the gas-phase dissociative ionization e⁻ + CHBr → CH⁺ + Br + 2 e⁻ / PBE0-D3(BJ)//ωB97X-D3(BJ) (remark: a ground state's spin is unsure) / thermochemical threshold E_th(0 K) 14.43 eV
gas-phase dissociative ionization e⁻ + Ru(allyl)Br(CO)2 → Ru(allyl)(CO)2⁺ + Br + 2 e⁻ / r²SCAN-D4//ωB97X-D3(BJ) (remark: not checked against measurements) / thermochemical threshold E_th(0 K) 10.10 eV
reaction SnFCl3(g) + e⁻ → SnFCl2⁺(g) + Cl⁻(g) + e⁻ / PBE0-D3(BJ)//ωB97X-D3(BJ) (remark: not checked against measurements) / thermochemical threshold E_th(0 K) 9.04 eV
gas-phase reaction e + AlOF2 → AlF2 + O⁺ + 2e / CCSD(T)//ωB97X-D3(BJ) (remark: not checked against measurements) / thermochemical threshold E_th(0 K) 18.05 eV
gas-phase dissociative ionization e⁻ + Co(EtCp)2 → Co(EtCp) + EtCp⁺ + 2 e⁻ / B2GP-PLYP-D3(BJ)//ωB97X-D3(BJ) (remark: not checked against measurements; a ground state's spin is unsure) / thermochemical threshold E_th(0 K) 11.63 eV
the gas-phase dissociative electron attachment e⁻ + AlH2(OSiMe3) → AlH2⁻ + OSiMe3 / PBE0-D3(BJ)//ωB97X-D3(BJ) (remark: not checked against measurements) / thermochemical threshold E_th(0 K) 4.51 eV
gas-phase dissociative electron attachment e⁻ + Te(SMe)2 → Te(SMe) + SMe⁻ / CCSD(T)//ωB97X-D3(BJ) (remark: not checked against measurements) / thermochemical threshold E_th(0 K) 0.31 eV
gas-phase dissociative ionization e⁻ + ZrCp(OH)3 → Zr(OH)3 + Cp⁺ + 2 e⁻ / B2GP-PLYP-D3(BJ)//ωB97X-D3(BJ) (remark: not checked against measurements) / thermochemical threshold E_th(0 K) 12.24 eV
AlCl + I⁻ channel of DEA to gaseous AlClI / B2GP-PLYP-D3(BJ)//ωB97X-D3(BJ) (remark: not checked against measurements) / thermochemical threshold E_th(0 K) -1.30 eV
the gas-phase ion-pair formation e⁻ + MnH → Mn⁺ + H⁻ + e⁻ / PBE0-D3(BJ)//ωB97X-D3(BJ) (remark: not checked against measurements; a ground state's spin is unsure) / thermochemical threshold E_th(0 K) 8.29 eV
gas-phase dissociative ionization e⁻ + Fe(CO)4(NCMe) → Fe(CO)4⁺ + MeCN + 2 e⁻, NCMe: acetonitrile / PBE0-D3(BJ)//ωB97X-D3(BJ) (remark: not checked against measurements; the double hybrid and the other functionals disagree; a ground state's spin is unsure) / thermochemical threshold E_th(0 K) 8.23 eV
the gas-phase dissociative ionization e⁻ + SiH2Br → SiHBr⁺ + H + 2 e⁻ / CCSD(T)//ωB97X-D3(BJ) (remark: not checked against measurements) / thermochemical threshold E_th(0 K) 11.51 eV